Computed values

| Compound | Space group | Case | Theory | Remark | Bulk modulus B [GPa] | observed |
|---|---|---|---|---|---|---|
| orthorhombic FeSeS | No. 18 | (2+2) SL | PBEsol | - | 151 | - |
| orthorhombic SrPdPt | No. 74 | (1+1) SL | PET-OMat-S (machine-learned potential) | - | 95 | - |
| tetragonal MnNi₃Al₂Zn₂ | No. 123 | (4+4) SL | MACE-MPA-0 (machine-learned potential) | - | 128 | - |
| hexagonal BaLaSi₄ | No. 191 | - | PET-OMAD-S (machine-learned potential) | - | 61 | - |
| monoclinic Cd₄AsPCl₂ | No. 6 | (1+1) SL | PET-MAD-S 1.6 (machine-learned potential) | - | 33 | - |
| tetragonal In₃GaAl₂As₆ | No. 115 | - | MACE-MPA-0 (machine-learned potential) | - | 61 | - |
| AgPb | P4/nmm | 2 + 2 superlattice | EAM (force field) | - | 59 | - |
| tetragonal thorium nitride bromide | No. 129 | - | r²SCAN | - | 36 | - |
| hexagonal Hf₂MoWN₄ | No. 187 | (1+1) SL | PET-MAD-S 1.6 (machine-learned potential) | - | 259 | - |
| tetragonal Be₈Cu₂MgCd | No. 115 | (1+1) SL | SevenNet-0 (machine-learned potential) | - | 120 | - |
| rhombohedral LiBiTiSnO₆ | No. 146 | (1+1) SL | MACE-MPA-0 (machine-learned potential) | - | 110 | - |
| Pb4GeCSn2 | P3m1 | 1 + 1 superlattice | PET-OMAD-S (machine-learned potential) | - | 38 | - |
| MnCoPdNi | Pmmm | - | SevenNet-l3i5 (machine-learned potential) | - | 139 | - |
| tetragonal AlAsS₂Se₂ | No. 81 | - | PET-MAD-S 1.6+D3(BJ) (machine-learned potential) | - | 19 | - |
| orthorhombic LaYRh₂As₂ | No. 44 | (1+1) SL | PET-OMat-S (machine-learned potential) | - | 107 | - |
| orthorhombic Li₃PSe₂S₂ | No. 42 | (1+1) SL | PET-OMAD-S (machine-learned potential) | - | 31 | - |
| orthorhombic Y₂MnNiCo₂ | No. 51 | (1+1) SL | MACE-MPA-0 (machine-learned potential) | - | 100 | - |
| trigonal Hg₂Zn₂TeSSe₂ | No. 156 | (3+3) SL | SevenNet-l3i5 (machine-learned potential) | - | 45 | - |
| Mg4S2TeSe | R3m | 1 + 1 superlattice | SevenNet-0 (machine-learned potential) | - | 45 | - |
| orthorhombic WGaB | No. 63 | - | PET-MAD-S 1.6 (machine-learned potential) | - | 231 | - |
| monoclinic PdPtGeSi | No. 6 | (1+1) SL | PET-OMAD-S (machine-learned potential) | - | 157 | - |
| CdMg3Se2S2 | Pm | 2 + 2 superlattice | PET-MAD-S 1.6+D3(BJ) (machine-learned potential) | - | 55 | - |
| tetragonal Al₂SbAs | No. 115 | (2+2) SL | PBEsol | - | 62 | - |
| orthorhombic FeCoB₂ | No. 57 | (2+2) SL | PET-OMat-S (machine-learned potential) | not the ground state | 270 | - |
| diamond-cubic germanium | - | - | PBE | - | 61 | bulk modulus = 75 GPa (diamond, 300 K) |
| trigonal Cd₂MnNiS₄ | No. 156 | (1+1) SL | SevenNet-0 (machine-learned potential) | - | 51 | - |
| tetragonal Mn₆ZnHgCN | No. 123 | (2+2) SL | MACE-MPA-0 (machine-learned potential) | - | 130 | - |
| monoclinic TaNbMo₂S₈ | No. 6 | (1+1) SL | rVV10 | - | 55 | - |
| orthorhombic In₃AlP₂Sb₂ | No. 25 | - | PET-OMAD-S (machine-learned potential) | - | 54 | - |
| zinc-blende gallium(III) antimonide | No. 216 | - | AM05 | - | 50 | bulk modulus = 57 GPa (zincblende) |
| triclinic HfZrTi₂Si₄ | No. 2 | (2+2) SL | PET-OMat-S (machine-learned potential) | - | 145 | - |
| Ru4Ir2CoNi | Pmmn | 2 + 2 superlattice | MACE-MPA-0 (machine-learned potential) | - | 312 | - |